First-principles data

Q: What does WC give for PZT 50/50 (Pb2ZrTiO6) in No. 107?
A: The E_f is -2.6 eV/atom.

Task: estimate the MACE-MPA-0 (machine-learned potential) result for AlGa3B2P6 in No. 187 (remark: doubtful: it includes the strain energy of another functional's geometry).
Answer: E_f 0.2 eV/atom

Task: estimate the DFT-PBE result for NaCs5Se3 in No. 189.
Answer: E_f -1.0 eV/atom

Q: What does SevenNet-l3i5 (machine-learned potential) give for ScInSe3 in No. 167?
A: The E_f is -1.0 eV/atom.

Task: estimate the MS2 result for HgNa2I4 in No. 82 (remark: doubtful: it includes the strain energy of another functional's geometry).
Answer: E_f -1.0 eV/atom

Q: What does DFT-r2SCAN give for AlScN2 in No. 166 (remark: doubtful: it includes the strain energy of another functional's geometry)?
A: The E_f is -1.7 eV/atom.

Q: What does PET-OMat-S (machine-learned potential) give for Nb5P6 in P63/mcm?
A: The E_f is -0.7 eV/atom.

Task: estimate the DFT-PBE result for Ni7Al2Ge2 in P-6m2 (remark: doubtful: it includes the strain energy of another functional's geometry).
Answer: E_f -0.3 eV/atom

Q: What does DFT-PBEsol give for In2PAs in No. 8?
A: The E_f is -0.2 eV/atom.

Task: estimate the PBE+D4 result for AuAl5S8 in F-43m.
Answer: E_f -1.1 eV/atom

Task: estimate the DFT-r2SCAN result for Ge4S2TeSe in No. 6 (remark: doubtful: it includes the strain energy of another functional's geometry).
Answer: E_f -0.1 eV/atom

Q: What does MACE-MPA-0+D3(BJ) (machine-learned potential) give for BiRb3Cl6 in No. 225?
A: The E_f is -1.8 eV/atom.